Computed values

With G0W0 from r2SCAN (with r2SCAN's spin-orbit coupling added), we obtain for CsIn2SbSe2 (space group P-4m2, No. 115) a calculated least direct gap by G0W0 with spin-orbit coupling of 1.00 eV and a calculated excess of the least direct gap over the band gap by G0W0 with spin-orbit coupling of 0.00 eV.

Calculations on (NH4)3KSn4F12 (space group P1) with r²SCAN yield a shear modulus of 6 GPa and a Young's modulus of 14 GPa.

With r²SCAN, we obtain for Ni2VPb (space group I4/mmm, No. 139) a density of 9.21 g/cm³, an energy above competing phases of 160 meV/atom, a cohesive energy of 4.21 eV/atom and a states at Fermi level of 0.44 per eV per atom.

With r²SCAN, we obtain for Ni2FeTl (space group P4/nmm) a volume of 15.7 Å³/atom.

Calculations on Cs3Ni2Se4 (space group P21/m, No. 11) with r²SCAN yield a shear modulus of 6 GPa and a Young's modulus of 17 GPa.

With r²SCAN, we obtain for BaNb7O9 (space group P4/mmm, No. 123) an elongation of the equilibrium shape of 1, a flatness of the equilibrium shape of 1.36, a share of the equilibrium shape on its main form of face of 52 %, a mean surface energy of the equilibrium shape of 1.38 J/m² and a formation energy of a 5 nm particle of -2.354 eV per atom.

With r2SCAN+rVV10, averaged at 300 K, we obtain for mullite-type Bi2Ga4O9 a mean hole mass of 3.83 mₑ.

Calculations on the (0001) surface of Zr11N12 (space group R-3m) with r²SCAN yield a surface energy of 0.28 J/m2.